DFT results

Task: estimate the r2SCAN+rVV10 result for Ba$_{4}$AuBi$_{2}$As$_{2}$ (C2/m, no. 12).
Answer: 6p orbital population per Bi atom (occupied states) 4.1, occupied Bi 6p band centre relative to E$_{F}$ -2.20 eV, 4s orbital population per As atom (occupied states) 1.8, occupied As 4s band centre relative to E$_{F}$ -10.38 eV, 4p orbital population per As atom (occupied states) 4.7 and occupied As 4p band centre relative to E$_{F}$ -2.03 eV

Q: What does r²SCAN give for CuInHfS$_{3}$ (Cmcm, no. 63)?
A: The effective mass of electrons is 0.70 m_e.

Q: What does r²SCAN give for MnMoN2 (P63/mmc)?
A: The hole effective mass in the ab plane is 1.3 m_e and the hole mass parallel to the c-axis is 1.3 m_e.

Q: What does r2SCAN+rVV10 give for UO$_{2}$F$_{2}$ (R$\bar{3}$m, no. 166)?
A: The electron effective mass in the ab plane is 33 m_e.

Q: What does r²SCAN give for TlLu(SeO$_{4}$)$_{2}$ (P$\bar{3}$m1, no. 164)?
A: The E(VB) − E(VB−1) is 0.00 eV.

Task: estimate the r2SCAN+rVV10 result for CoPtTe$_{4}$ (P2/m, no. 10) (remark: metallic, and in good metals electrons carry most of the heat).
Answer: bulk modulus divided by modulus of rigidity 1.79, v$_{l}$ 3.32 km s⁻¹, transverse acoustic velocity 1.88 km s⁻¹, average acoustic velocity 2.09 km s⁻¹, Θ$_{D}$ 216 K and minimum phonon thermal conductivity 0.48 W/mK

Q: What does r2SCAN+rVV10 give for Rb$_{2}$ZrSeS$_{2}$ (Cmcm, no. 63)?
A: The conduction-band density-of-states effective mass is 1.4 m_e, the effective density of states in the conduction band at 300 K is 4.3e+19 per cm³, the energy separation to the next conduction band is 0.98 eV, the m$_{h}$ is 0.92 m_e, the m$_{h}$* (DOS) is 1.5 m_e and the valence band effective density of states N$_{v}$ at 300 K is 4.4e+19 per cm³.

Q: What does r²SCAN give for V$_{6}$MoRu$_{5}$ (Cmmm, no. 65)?
A: The average Bader volume of V is 9.5 Å3, the average Bader volume of Mo is 16.3 Å3 and the average Bader volume of Ru is 17.8 Å3.